{"compound": "Co₆Pd₂Ni", "space_group": "C2/m, no. 12", "method": "DFT-PBEsol", "volume [A^3/atom]": 11}
{"compound": "FeB", "space_group": "Cmcm, no. 63", "system": "Sb_Fe defect, substitution level 1/12", "method": "DFT-r2SCAN", "cell length a [angstrom]": 2.978, "cell length b [angstrom]": 7.680, "c-axis lattice parameter [angstrom]": 2.967, "average of the 7 shortest interatomic distances from the doping site [angstrom]": 2.354}
{"compound": "Sr2MgAu", "system": "(110) film, about 8 Å thick (on the ordered crystal's own axes), with Ag for the outermost Au", "method": "DFT-PBEsol", "WF [eV]": 2.7}
{"compound": "HfCuSiAs (100) surface", "space_group": "P4/nmm, no. 129", "system": "3.6 Å thick film", "method": "AM05", "remark": "doubtful: it includes the strain energy of another functional's geometry", "surface energy per unit area [J m⁻²]": 1.7}